{"formula": "tetragonal YOCl", "sg": "P4/nmm", "case": "+1.5% biaxial strain in the (001) plane", "xc": "HSE06@PBE", "calculated smallest direct gap [eV]": 6.657}
{"formula": "Sn₂S₃Se", "case": "two-dimensional structure, +1% biaxial strain in its plane", "xc": "HSE06@PBE", "remark": "doubtful", "VBM depth below vacuum [eV]": 6.8}
{"formula": "calcite-type scandium borate", "sg": "R3̄c, rhombohedral", "case": "-1% biaxial strain in the (11-20) plane", "xc": "PBE", "remark": "doubtful", "conduction-band effective mass [m_0]": 1.51}
{"formula": "LaBi₅Al₂O₁₂", "sg": "Cm, monoclinic", "xc": "PBEsol", "heat of formation [eV atom⁻¹]": -2.0}
{"formula": "HfV", "sg": "P-6m2", "xc": "MACE-MPA-0 (machine-learned potential)", "heat of formation [eV atom⁻¹]": 0.3}
{"formula": "Ba2AlTaO6", "sg": "Fm-3m", "case": "started as R-3", "xc": "RPBE", "ΔE relative to Fm3̄m [meV/atom]": 0.01, "Poisson's ratio νH in the Hill approximation": 0.240, "longitudinal wave velocity of the polycrystalline aggregate [km/s]": 6.140, "aggregate shear-wave velocity VS [km/s]": 3.592, "elastic-constant Debye temperature TD [K]": 501.0}
{"formula": "TaPt₂Si₃", "sg": "Pmc2₁, orthorhombic", "case": "on the lattice of VPt2Si3", "xc": "r2SCAN", "electronic DOS in a window of about ±0.4 eV centered on the Fermi energy [states/eV per atom]": 0.251}
{"formula": "Ga₇N₄P₃", "sg": "R3m, rhombohedral", "xc": "PBEsol", "heat of formation [eV atom⁻¹]": -0.3}